Q: What does r²SCAN give for MnRe₈Ce₈Ca₇H₄₈ [F4̄3m]?
A: The calculated bandgap energy is 0.6 eV.

Q: What does r²SCAN+rVV10 give for Ga2GeSe [I-42d]?
A: The volume per atom is 23 Å³ per atom.

Task: estimate the r²SCAN+U+rVV10 result for double perovskite CuSr₂TeO₆.
Answer: formation energy per atom -2.1 eV per atom

Task: estimate the r²SCAN+rVV10 result for the (112) surface of BaPd2Sb2 [I4/mmm].
Answer: γ_surf 0.8 J/m2

Q: What does r²SCAN+rVV10 give for a neutral Se vacancy in Sc2SiSe [R-3m]?
A: The change in total cell magnetization due to one vacancy is 1.05 Bohr magnetons.

Task: estimate the r²SCAN result for Al₇InAg₁₆B₈O₃₂ [I4̄] (temperature: 300, carriers: holes, doping: 19).
Answer: AMSET-calculated p-type mobility at 300 K along the axis with the second-highest mobility 0.0 cm2/V·s, polar optical phonon (POP) fraction of intrinsic hole scattering at 300 K 82 %, polar optical phonon scattering rate of holes in the pure crystal at 300 K 178.5 per ps, AMSET-calculated mobility at 300 K for a hole concentration of 10¹⁹ cm⁻³ 1 cm2/V·s, σ (p = 10¹⁹ cm⁻³, 300 K, AMSET) 1 S/cm and (S²σ)_max for hole doping along the highest-PF axis (AMSET, T = 300 K) 1.4 μW/(cm K²)

Task: estimate the r²SCAN result for Zr₈O₃N₂ [C2/m].
Answer: calculated bandgap energy 0.0 eV

Task: estimate the r²SCAN result for a FeMo₁₁Si₂₄(111̄) slab [C2] (remark: may be polar).
Answer: γ_surf 1.9 J/m2

Task: estimate the r²SCAN+rVV10 result for a Cu₂AgSbSe₄(213) slab [I4̄].
Answer: γ_surf 0.5 J/m2

Q: What does r²SCAN give for an Al₃₁W(221) slab [Pm3̄m]?
A: The γ_surf is 1.1 J/m2.

Q: What does HSE06 give for InBiTe [Pnma]?
A: The Heyd–Scuseria–Ernzerhof (HSE06) bulk modulus B is 19 GPa, the HSE06 shear modulus G is 12 GPa and the E (HSE06) is 31 GPa.

Task: estimate the HSE06 result for Bi₄As₂Se₃ [P3̄m1].
Answer: calculated E_g^dir 0.45 eV and calculated band gap with SOC 0.06 eV